Calculated properties

ordered Sn₀.₂₅Ge₀.₇₅ (P3m1) ((0001) in-plane biaxial strain of -0.8%) was studied in r2SCAN, where its electronic density of states near the Fermi level (within about 0.2 eV) equals 0.049 states/eV per atom.
Within r2SCAN+rVV10, Mo₂ReS₆ (molybdenum rhenium sulfide) (P3m1) (under 1.5 GPa pressure) is found to have an electronic density of states near the Fermi level (within about 0.2 eV) of 0.271 states/eV per atom and a spin polarization near the Fermi level of 60.40 %.
Within PBEsol, B1 niobium monocarbide is found to have an electronic density of states near the Fermi level (within about 0.2 eV) of 0.360 states/eV per atom and an average vF of 8.210 10⁵ m/s.
Within rev-vdW-DF2, CuGeO2 (P4/nmm) is found to have an electronic density of states near the Fermi level (within about 0.2 eV) of 0.271 states/eV per atom.
Within PBE, Ta₂NbC₂Si (I4mm) is found to have an electronic density of states near the Fermi level (within about 0.2 eV) of 0.277 states/eV per atom.
Within r2SCAN, TiNbAl₆ intermetallic (Cmmm) is found to have an electronic density of states near the Fermi level (within about 0.2 eV) of 0.291 states/eV per atom.
V2SSe2 (P-3m1) was studied in PBE+D3(BJ), where its electronic density of states near the Fermi level (within about 0.2 eV) equals 0.663 states/eV per atom, its spin polarization near the Fermi level equals 97.21 % and its maximum local spin moment equals 1.898 μB.
SnTiN₂ (tin titanium nitride) (R3̄m) (under 15 GPa pressure) was studied in PBE (remark: doubtful), where its electronic density of states near the Fermi level (within about 0.2 eV) equals 0.164 states/eV per atom.